formula, symmetry, system, theory, remark, result
Pt₅AgP, No. 123, -, r2SCAN, -, shear elastic modulus 57 GPa; E 158 GPa
NiB, No. 194, -, PBEsol, -, shear elastic modulus 118 GPa; E 309 GPa
ScZrBi₂, No. 58, -, RPBE, -, nitrogen adsorption energy calculated with the RPBE functional -0.88 eV
Ta₂NbC₃, No. 194, Hᵢ, r2SCAN, -, binding energy of an extra hydrogen atom to the host lattice -1.09 eV; ΔV_rel(H_i) 2.2 Å3; ΔM_tot of the cell on adding one H atom 0.00 μB
LuV21Te22Se17S3, Cm, -, r2SCAN, -, ρ 5.86 g/cm3; decomposition energy (negative if stable) 105 meV atom⁻¹; cohesive energy 3.90 eV/atom; Fermi-level density of states 0.30 per eV per atom
LuCoGeO5, Pbam, -, r2SCAN, -, shear elastic modulus 106 GPa; E 272 GPa
Zn₈Be₈Ge₁₆PN₃₁ (011) surface, No. 1, -, r2SCAN, -, surface energy γ 1.91 J m-2
CoNi₄BiSb₄ (010) surface, No. 63, slab: large, r2SCAN, -, r²SCAN adsorption energy of H -0.28 eV; r²SCAN adsorption energy of S -0.75 eV; E_ads(H) − E_ads(S) (r2SCAN) 0.47 eV
ScGaO3, C2/m, (100) surface, the study of adsorption in HSE06 (starting from r2SCAN's structures), -, F adsorption energy (HSE06) 2.32 eV
Mg₃Pd₄Si (110) surface, No. 123, -, r2SCAN, -, surface energy γ 1.08 J m-2
MgPd2Zn, I4/mmm, (213) surface, r2SCAN, -, WF 4.07 eV
Al₃SbTe₃, No. 160, -, r2SCAN+rVV10, -, shear elastic modulus 25 GPa; E 62 GPa
CuNiMnO₄, No. 91, -, r2SCAN+U, -, shear elastic modulus 64 GPa; E 171 GPa
TiNbC₂ (101̄4) surface, No. 166, slab: large, RPBE, -, hydrogen adsorption energy calculated with the RPBE functional 0.11 eV
Ba₂InAs₂F, No. 122, -, HSE06, -, calculated direct band gap 1.66 eV; calculated band gap including spin-orbit coupling 1.43 eV
Li2SrS2, Pnma, -, r2SCAN, -, magnetization M 0.00 Bohr magnetons per atom
ScFeRh2, Fm-3m, "neutral Fe vacancy, Fe-rich", r2SCAN, -, ΔEf 1.04 eV
La₁₆TbIr₁₅O₄₈, No. 2, -, r2SCAN, -, ρ 9.72 g/cm3; decomposition energy (negative if stable) 80 meV atom⁻¹
alpha-W₂C, No. 164, -, r2SCAN, -, bulk modulus B 331 GPa
GaAlTe2, R3m, -, "the study of doping limits (r2SCAN+rVV10, against HSE06's band edges)", -, "lowest Fermi level attainable by p-type doping, referenced to the VBM -0.72 eV"
ZnRe₂N₄, No. 58, -, HSE06, -, calculated direct band gap 2.61 eV; calculated band gap including spin-orbit coupling 1.00 eV
PrCuS₂ (102) surface, No. 14, -, r2SCAN, -, surface energy γ 0.51 J m-2
CsSbSe2, C2/c, -, r2SCAN, -, formation enthalpy -0.83 eV/atom
Mg2In2SeS4, P-3m1, -, r2SCAN+rVV10, -, bulk modulus B 43 GPa
RbCaCl₃, No. 62, -, HSE06, -, calculated energy band gap 6.94 eV
GdIn₁₂Al₃F₂₄, No. 69, -, HSEsol, the magnetic order is undecided, largest atom-resolved magnetic moment 6.83 μB; saturation magnetic polarisation Js 0.11 T; energy by which FM order is favored over the best competing order 0.0 meV per magnetic atom
BeCd₇SnSi₇As₁₂P₄, No. 1, -, B3LYP, -, calculated energy band gap 1.67 eV
Pr₇In₃O₂, No. 65, -, r2SCAN, 4f moments left out, magnetization M 0.00 Bohr magnetons per atom
Ca7H12Cl2, P-6, -, r2SCAN, -, formation enthalpy -0.98 eV/atom
SrNb2O6, Pbcn, -, HSE06, without LO-TO splitting, highest-frequency Γ mode without LO–TO splitting 934 1/cm
Ni2GeSi, Pmmn, -, r2SCAN, -, shear elastic modulus 50 GPa; E 137 GPa
BaHfGe₂O₇, No. 14, -, r2SCAN, -, shear elastic modulus 35 GPa; E 88 GPa